Calculated properties

Ti4BN2 (Cmcm) by r2SCAN meta-GGA => formation energy from the elements -1.44 eV atom⁻¹
ilmenite-type NiMnO$_{3}$ by r2SCAN+U => B$_{0}$ 206 GPa
BaCd4Al2 (I4/mmm) by r2SCAN meta-GGA => hyperbolic window width ΔE 0.00 eV, C*$_{ab}$ 2, CIE 1976 lightness (L*) 90, colour coordinate a* -2, CIE 1976 colour parameter b* 0.0, lowest principal plasma energy 5.06 eV
Fe$_{7}$Ni$_{3}$ (C2/m, monoclinic) by r2SCAN meta-GGA => ρ 8.17 g/cm3, formation energy with respect to competing phases 39 meV per atom, cohesive energy 4.70 eV atom⁻¹, electronic DOS g(E$_{F}$) 0.68 per eV per atom
CsAcS$_{2}$ (R$\bar{3}$m, rhombohedral) by r2SCAN+rVV10 => volume 34.6 Å³ per atom
AuInGa (R$\bar{3}$m, rhombohedral) by r2SCAN meta-GGA => second-largest principal plasma energy ħω_p as a fraction of the largest 1, total solar absorptance of a smooth, flat surface 25 %, visible light transmission (VLT) at 10 nm film thickness 12 %, plasmonic figure of merit −ε′/ε″ at 350 nm 2.05, power reflection coefficient at 350 nm 77 %, reflectance difference between polarizations at 350 nm 0 points
Ca$_{2}$ScNbSi$_{2}$O$_{10}$ (P$\bar{1}$, triclinic) by PBE0, of the electrons alone, at long wavelengths => refractive index anisotropy (Δn) 0.106, index of refraction 1.841
CsCuF$_{3}$ (I4/mcm, tetragonal) by r2SCAN+U => calculated smallest direct gap 3.11 eV
ZrRuTe (F$\bar{4}$3m, cubic), temperature: 300 by r2SCAN meta-GGA => κ$_{L}$ along the highest-κ direction at 300 K (r2SCAN, BTE) 18.62 W m⁻¹ K⁻¹, mean κ$_{lat}$ at 300 K with no phonon–isotope scattering (r2SCAN phonon BTE) 20.49 W m⁻¹ K⁻¹, four-phonon contribution to the total scattering rate of heat-carrying phonons at 300 K (BTE, r2SCAN) 4.4 %, mean free path above which phonons carry half of the heat at 300 K (Boltzmann transport, r²SCAN) 54.4 nm, BTE-calculated LTC along the a axis at 300 K using r2SCAN 18.62 W m⁻¹ K⁻¹, κ$_{lat}$,b (300 K, BTE, r2SCAN) 18.62 W m⁻¹ K⁻¹
MgPo (P6$_{3}$mc, hexagonal) by Boltzmann equation in r2SCAN+rVV10 => off-diagonal share of the lattice thermal conductivity at 300 K from r2SCAN Boltzmann transport 0.82 %, lattice thermal conductivity anisotropy ratio κ$_{max}$/κ$_{min}$ at 300 K (BTE, r2SCAN) 1.19, lowest principal lattice thermal conductivity at 300 K from the phonon Boltzmann equation with r2SCAN force constants 5.32 W m⁻¹ K⁻¹, ⟨Γ/ω⟩ (phonon BTE, r2SCAN, 300 K) 2.33 %, average κ$_{L}$ at 300 K (BTE, r2SCAN) 5.65 W m⁻¹ K⁻¹
YNi$_{2}$InO$_{7}$ (Imma, orthorhombic), temperature: 300 by r2SCAN+U => largest principal value of the r2SCAN+U BTE lattice thermal conductivity tensor at 300 K 4.59 W m⁻¹ K⁻¹, average κ$_{L}$ at 300 K without isotope scattering (r2SCAN+U, phonon BTE) 4.35 W m⁻¹ K⁻¹, Γ$_{4ph}$/Γ$_{total}$ of heat-carrying phonons at 300 K (r2SCAN+U, BTE) 18.6 %, MFP above which phonons contribute half of κ$_{L}$ at 300 K from the Boltzmann transport equation with r²SCAN+U 15.3 nm, κ$_{L}$ along a at 300 K (BTE, r2SCAN+U) 4.18 W m⁻¹ K⁻¹, b-axis κ$_{L}$ at 300 K from the phonon BTE with r2SCAN+U 4.59 W m⁻¹ K⁻¹
PrCuO$_{3}$ (R$\bar{3}$c, rhombohedral) by r2SCAN+U => ρ 7.38 g/cm3, formation energy with respect to competing phases 24 meV per atom